DFT results

Within r2SCAN, harmonic, scandium titanium nitride (Sc3TiN4) (Pm-3m) (element: Ti) is found to have a root-mean-square displacement of Ti along one axis at 298 K by r2SCAN of 0.066 Å.